DFT results

orthorhombic BaSrTi₂O₆ [Amm2], (001) biaxial strain, ε = +3% | r2SCAN meta-GGA | frequency of the lowest Γ-point optical mode (negative values denote imaginary frequencies) -229.2 cm-1 | average high-frequency dielectric constant 5.312 | long-wavelength index of refraction (isotropic average) 2.305 [experiment: Ba0.5Sr0.5TiO3 (alloy, Pm-3m): electronic permittivity 5.43 (298 K, square of refractive index, film deposited at 25% OMR, refractive index squared); Ba0.5Sr0.5TiO3 (alloy, perovskite, Pm-3m): refractive index 2.19 (film, at 850 nm, average over 800-900 nm, Swanepoel envelope)]
ThGa2 [P6/mmm], +1.5% biaxial strain in the (0001) plane | r2SCAN meta-GGA (remark: doubtful) | average Fermi velocity 4.503 10⁵ m/s
tetragonal Hf₂SnSiO₈ [I4̄m2], (001) biaxial strain, ε = +2% | SevenNet-l3i5 (machine-learned potential) | E_strained − E_unstrained 9.792 meV/atom | average in-plane normal stress (+ tensile, − compressive) 6.200 GPa
Mo3InTe3 [P63/m], +1% uniaxial strain along [11-20] | DFT (PBE) | volume per atom 26.6 Å^3/atom
monoclinic InGa₄AlP₆ [Cm], (100) biaxial strain, ε = +1.5% | DFT (PBEsol) | volume per atom 21.4 Å^3/atom
trigonal In₄GaAlSb₆ [P3m1] | PET-MAD-S 1.6 (machine-learned potential) (remark: without LO-TO splitting) | maximum zone-center phonon frequency (no LO-TO splitting) 310 cm-1
FePt2Ni [P4/mmm] | DFT (PBEsol) | volume per atom 13.2 Å^3/atom
monoclinic Rb₂PbGeO₄ [C2], at the lattice parameters of Cs₂PbGeO₄ | PBE0@PBE | computed bandgap 4.54 eV
PbSnO₂, sheet, uniaxially strained by +1.5% along a shortest lattice vector, transverse dimensions unchanged | HSE06 hybrid DFT | computed direct band gap 3.335 eV
cubic Ba₂SrSO₆ [Fm3̄m] | DFT (PBEsol) | GH 64.36 GPa | Hill Young's modulus EH 165.1 GPa | ν_VRH 0.282 | longitudinal wave speed cL in a polycrystal 5.921 km/s | isotropic aggregate VS 3.262 km/s
monoclinic InAl₅P₃As₃ [Cm] | r2SCAN meta-GGA (remark: doubtful: it includes the strain energy of another functional's geometry) | formation enthalpy -0.62 eV/atom
monoclinic ordered SiTe₀.₅S₁.₅ [C2] | DFT-LDA | computed direct band gap 2.077 eV
tetragonal InGaAl₂N₄ [I4̄], +2.4% axial strain in the [100] direction | PBE0@PBE | computed bandgap 4.02 eV
CuNbO3 [R-3] | DFT (PBE) | relative energy E_rel (reference: R3̄c structure) 8.00 meV/atom
TaWSe₄, sheet | DFT (PBE) | formation enthalpy -0.67 eV/atom
orthorhombic CrTiCN [Pmmm], (001) biaxial strain, ε = -1.2% | PET-OMat-S (machine-learned potential) | volume per atom 9.3 Å^3/atom
rhombohedral Au₆GaAlH₁₂ [R3̄m], P = 3 GPa | rev-vdW-DF2 | dilatation ΔV/V -14.54 %
W2S3Se [P-6m2], P-6m2 order with 15% unlike pairs | GFN1-xTB (tight binding) (remark: doubtful: it relaxed to a cell whose proportions differ from the given one's by over 8%) | volume per atom 17.4 Å^3/atom
cubic AlB₃P₄ [P4̄3m], +4.5% axial strain in the [111] direction | PW91 | reciprocal of the direction-averaged inverse hole effective mass 0.315 m₀
tetragonal RuAl₂ [I4/mmm], +2% axial strain in the [100] direction | SevenNet-0 (machine-learned potential) | frequency of the lowest Γ-point optical mode (negative values denote imaginary frequencies) 149.4 cm-1
monoclinic ordered MgS₀.₇₅Te₀.₂₅ [Cm] | DFT (PBEsol) | average distance from the Mg site to its 4 nearest neighbors 2.535 Å
rhombohedral ordered InTe₀.₅S₀.₅ [R3̄m], P = 1.5 GPa | DFT (PBE) | dilatation ΔV/V -2.940 %
trigonal Ti₂Pt₃Se₁₀ [P3̄m1] | PBE+D3(BJ) | lattice parameter along the a axis 3.676 Å | c-axis lattice parameter 26.36 Å | ρ 7.918 g/cm^3 | average distance from each atom to its closest neighbor 2.535 Å
orthorhombic Rb₂NiTe₂ [Immm], -1% axial strain in the [010] direction | AM05 | computed bandgap 0.16 eV